{"formula": "Al3Ir", "sg": "P63/mmc, no. 194", "xc": "DFT (r2SCAN)", "remark": "the lattice has imaginary phonons at 295 K in one or more functionals", "lattice constant a [Å]": 4.2718, "lattice constant c [Å]": 7.7455, "measured": "c = 7.756 Å (Na3As type)"}
{"formula": "Pca2₁ ZrO2 with 12.5% Ti on the cation sites", "case": "unstressed, disorder represented by a single Zr28Ti4O64 quasirandom cell", "xc": "hybrid DFT (HSE06)", "remark": "not checked against measurements", "lattice constant a [Å]": 5.304, "lattice constant b [Å]": 5.015, "lattice constant c [Å]": 5.063}
{"formula": "wurtzite-phase AlN", "case": "(0001) film, +1% epitaxial strain", "xc": "DFT (PBEsol)", "remark": "not checked against measurements", "lattice constant a [Å]": 3.144, "lattice constant c [Å]": 4.952}
{"formula": "layered hexagonal Al0.67Sc0.33N (layers constrained to be planar) co-doped with 4.17% Be on the cation sublattice and 4.17% O on the anion sublattice", "case": "unstressed, disorder represented by a single Al30Sc16Be2N46O2 quasirandom cell", "xc": "r²SCAN+rVV10", "remark": "not checked against measurements", "lattice constant a [Å]": 3.417, "lattice constant c [Å]": 4.290}
{"formula": "zinc- and tin-codoped wurtzite GaN, with 16.7% and 16.7% of cation sites occupied, respectively", "case": "unstressed, disorder represented by a single Ga32Zn8Sn8N48 quasirandom cell", "xc": "hybrid DFT (HSE06)", "remark": "not checked against measurements", "lattice constant a [Å]": 3.251, "lattice constant c [Å]": 5.273}
{"formula": "rock salt GaN with Be on 6.25% of the cation sites and compensating vacancies on 2.08% of the N sites", "case": "stress-free, one quasi-random Ga45Be3N47 cell", "xc": "DFT (r2SCAN)", "remark": "not checked against measurements", "lattice constant a [Å]": 4.228}
{"formula": "layered hexagonal AlN co-doped with 8.33 cat% Mg and 8.33 cat% Ti, held flat", "case": "epitaxially strained to the (0001) plane of the wurtzite phase at 0% biaxial strain, single Al40Mg4Ti4N48 SQS", "xc": "DFT-LDA", "remark": "not checked against measurements", "lattice constant a [Å]": 3.131, "lattice constant c [Å]": 4.352}
{"formula": "orthorhombic PdSn", "case": "c > a > b", "xc": "DFT (r2SCAN)", "lattice constant a [Å]": 6.132, "lattice constant b [Å]": 3.925, "lattice constant c [Å]": 6.466, "measured": "a = 6.13 Å (oP8, on the paper's own axes)"}
{"formula": "SrTiO3/BaTiO3 superlattice (perovskite structure, (001) orientation)", "case": "1 and 3 cation planes in turn, stress-free, space group Cm, pseudocubic axes a ≤ b", "xc": "DFT-LDA", "remark": "not checked against measurements", "lattice constant a [Å]": 3.925, "lattice constant b [Å]": 3.925, "lattice constant c [Å]": 3.924, "volume per formula unit [Å³]": 60.44, "mean bond angle at the anions that join octahedra [degrees]": 174.9, "largest deviation of a cell angle from 90° [degrees]": 0.1}
{"formula": "RP-type layered perovskite Ca2TiO4", "case": "stress-free, space group Pbca, the ideal Ruddlesden-Popper cell's axes a ≤ b", "xc": "DFT (PBEsol)", "lattice constant a [Å]": 3.814, "lattice constant b [Å]": 3.814, "lattice constant c [Å]": 11.780, "volume per formula unit [Å³]": 85.66}
{"formula": "magnesium- and titanium-codoped wurtzite GaN, with 8.33% and 8.33% of cation sites occupied, respectively", "case": "unstressed, disorder represented by a single Ga40Mg4Ti4N48 quasirandom cell", "xc": "DFT-LDA", "remark": "not checked against measurements", "lattice constant a [Å]": 3.179, "lattice constant c [Å]": 5.137}
{"formula": "HfO2:Nd (Pca2₁, 18.8% cation-site substitution, 4.69% of O sites vacant for charge balance)", "case": "unstressed, disorder represented by a single Hf26Nd6O61 quasirandom cell", "xc": "DFT (PBEsol)", "remark": "not checked against measurements; the polar phase is strongly distorted", "lattice constant a [Å]": 5.261, "lattice constant b [Å]": 5.114, "lattice constant c [Å]": 5.159}
{"formula": "zinc blende GaN with Mg on 2.08% of the cation sites and O on 2.08% of the anion sites", "case": "stress-free, one quasi-random Ga47MgN47O cell", "xc": "DFT (PBEsol)", "remark": "not checked against measurements", "lattice constant a [Å]": 4.502}
{"formula": "CsCl-type LiAg", "sg": "Pm-3m, no. 221", "xc": "RPBE", "lattice constant a [Å]": 3.2397, "measured": "a = 3.168 Å (CsCl type)"}
{"formula": "layered hexagonal (held flat) Al0.67Sc0.33N with Mg on 8.33% of the cation sites and Ti on 8.33% of the cation sites", "case": "stress-free, one quasi-random Al24Sc16Ti4Mg4N48 cell", "xc": "DFT (r2SCAN)", "remark": "not checked against measurements", "lattice constant a [Å]": 3.471, "lattice constant c [Å]": 4.316}
{"formula": "wurtzite Al0.75Sc0.25N with Zr on 12.5% of the cation sites and compensating vacancies on 4.17% of the cation sites", "case": "stress-free, one quasi-random Al28Sc12Zr6N48 cell", "xc": "r²SCAN+rVV10", "remark": "not checked against measurements", "lattice constant a [Å]": 3.333, "lattice constant c [Å]": 4.855}
{"formula": "rock-salt TaC", "sg": "Fm-3m, no. 225", "xc": "DFT (PBEsol)", "lattice constant a [Å]": 4.4391, "measured": "a = 4.451 Å (B1)"}
{"formula": "Y-doped zinc-blende Al0.83Sc0.17N (4.17% of cations replaced)", "case": "unstressed, disorder represented by a single Al38Sc8Y2N48 quasirandom cell", "xc": "r²SCAN+rVV10", "remark": "not checked against measurements", "lattice constant a [Å]": 4.485}
{"formula": "wurtzite Al0.75Sc0.25N with Lu on 2.08% of the cation sites", "case": "stress-free, one quasi-random Al35Sc12LuN48 cell", "xc": "r²SCAN+rVV10", "remark": "not checked against measurements", "lattice constant a [Å]": 3.231, "lattice constant c [Å]": 5.012}
{"formula": "ZrO2:Be (Pca2₁, 9.38% cation-site substitution, 4.69% of O sites vacant for charge balance)", "case": "unstressed, disorder represented by a single Zr29Be3O61 quasirandom cell", "xc": "DFT-LDA", "remark": "not checked against measurements; a more distorted form of the stress-free polar phase is lower", "lattice constant a [Å]": 5.191, "lattice constant b [Å]": 5.022, "lattice constant c [Å]": 5.033}
{"formula": "wurtzite GaN with 33.3% La on the cation sublattice", "case": "unstressed, disorder represented by a single Ga32La16N48 quasirandom cell", "xc": "DFT (PBEsol)", "remark": "not checked against measurements", "lattice constant a [Å]": 3.431, "lattice constant c [Å]": 5.507}
{"formula": "wurtzite GaN with 33.3% La on the cation sublattice", "case": "(0001) epitaxial film, -2% biaxial strain, alloy modeled by one Ga32La16N48 SQS", "xc": "DFT (PBEsol)", "remark": "not checked against measurements", "lattice constant a [Å]": 3.362, "lattice constant c [Å]": 5.609}
{"formula": "polar orthorhombic (Pca21) HfO2 with Al on 3.12% of the cation sites and Nb on 3.12% of the cation sites", "case": "stress-free, one quasi-random Hf30AlNbO64 cell", "xc": "hybrid DFT (HSE06)", "remark": "not checked against measurements", "lattice constant a [Å]": 5.247, "lattice constant b [Å]": 5.016, "lattice constant c [Å]": 5.050}
{"formula": "HfO2:Gd (Pca2₁, 6.25% cation-site substitution, 1.56% of O sites vacant for charge balance)", "case": "(111) epitaxial film, +3% biaxial strain, alloy modeled by one Hf30Gd2O63 SQS", "xc": "DFT (r2SCAN)", "remark": "not checked against measurements", "lattice constant a [Å]": 5.338, "lattice constant b [Å]": 5.124, "lattice constant c [Å]": 5.133}